Crystal & Space group & Method & Remark & Result \\
\hline
GaAgMgS3 & Cm, monoclinic & PBEsol & - & highest Γ-point phonon frequency of the simulation cell 387.0 1/cm \\
NaSr2O6I & Fm-3m & MACE-MPA-0 (machine-learned potential) & - & highest Γ-point phonon frequency of the simulation cell 708.9 1/cm \\
SnInTlZnP4 & I-4, tetragonal & HSE06 & - & highest Γ-point phonon frequency of the simulation cell 350.5 1/cm; ΔH_mix relative to ZnIn2SnP4 (I-42m) and ZnTl2SnP4 (I-42m) 0.468 meV atom⁻¹ \\
InAl3NP2As & Pm, monoclinic & PBEsol & - & highest Γ-point phonon frequency of the simulation cell 594.3 1/cm; ΔH_mix relative to Al4NP2As (Pm) and In4NP2As (Pm) 22.68 meV atom⁻¹ \\
Ni3Sb & Pm-3m, cubic & PET-OMat-S (machine-learned potential) & - & highest Γ-point phonon frequency of the simulation cell 243.6 1/cm \\
WGe2 & I4/mmm, tetragonal & PET-OMAD-S (machine-learned potential) & - & highest Γ-point phonon frequency of the simulation cell 260.1 1/cm \\
Ga4N2AsSb & Pmm2, orthorhombic & PET-MAD-S 1.6 (machine-learned potential) & - & highest Γ-point phonon frequency of the simulation cell 603.1 1/cm \\
Ga2MnS3O & P1, triclinic & r2SCAN & - & highest Γ-point phonon frequency of the simulation cell 599.2 1/cm; ΔH_mix relative to MnGa2S4 (I-4) and MnGa2O4 (I-4) 30.08 meV atom⁻¹ \\
PdK2Cl3Br & Amm2, orthorhombic & PET-OMat-S (machine-learned potential) & - & highest Γ-point phonon frequency of the simulation cell 312.1 1/cm \\
Ag2CaPbBr6 & R3 & r2SCAN & - & highest Γ-point phonon frequency of the simulation cell 178.9 1/cm \\
InAcTe2 & P2_1/m, monoclinic & PBEsol & - & highest Γ-point phonon frequency of the simulation cell 149.2 1/cm \\
BaAlBSnO6 & R3, rhombohedral & vdW-DF2 & - & highest Γ-point phonon frequency of the simulation cell 1023 1/cm \\
ordered HgSi0.25Ge0.75Se & Cm, monoclinic & PBEsol & - & highest Γ-point phonon frequency of the simulation cell 261.3 1/cm \\
SeO2 & P4_12_12, tetragonal & r2SCAN & - & highest Γ-point phonon frequency of the simulation cell 862.3 1/cm \\
InHg2AgSe2S2 & Fmm2, orthorhombic & r2SCAN & - & highest Γ-point phonon frequency of the simulation cell 290.0 1/cm; ΔH_mix relative to AgHg2InS4 (I-42m) and AgHg2InSe4 (I-42m) 3.838 meV atom⁻¹ \\
Al4PtNi & P4/mmm, tetragonal & PBEsol & doubtful & highest Γ-point phonon frequency of the simulation cell 361.3 1/cm \\